Simulation summary

Within optB88-vdW+U, T′-La2CuO4 (+1.6% biaxial strain in the (100) plane, other dimensions held) is found to have a DOS within ~0.2 eV of E_F of 0.211 states/eV per atom.

A sheet of PbFI (+2% uniaxial strain in its plane, at right angles to a shortest lattice vector) was studied in GW (G0W0@r2SCAN), where its theoretical E_g^dir equals 4.404 eV.

Mo2GaC MAX phase (P63/mmc, hexagonal) was studied in PBEsol, where its E_f equals -0.20 eV/atom.

Within LDA, TiTa4Fe5 (P4/mmm, tetragonal) (+2.4% biaxial strain in the (001) plane) is found to have a DOS within ~0.2 eV of E_F of 0.898 states/eV per atom, a near-E_F spin polarization of 63.20 % and a largest local magnetic moment (spin contribution) of 0.974 μB.

Hf4N2O5 (I4cm) was studied in r2SCAN+D3(BJ)-ATM, where its E_f equals -3.22 eV/atom.

Within PBEsol, Fe3Al (Fm-3m) (-3.6% uniaxial strain along [111]) is found to have an orbital moment m_orb of the most strongly magnetic element of 0.049 μB, a total energy per atom referenced to zero strain of 18.73 meV/atom and an applied uniaxial stress (σ > 0 for tension) of -15.16 GPa.

Within r2SCAN0, Cs2Zn2BiP (P-6m2, hexagonal) is found to have a theoretical energy gap of 0.55 eV.

Sn3SSe2Te3 (P3m1, trigonal) (on the lattice of Pt3SSe2Te3) was studied in LAK (remark: doubtful), where its DOS within ~0.2 eV of E_F equals 0.267 states/eV per atom.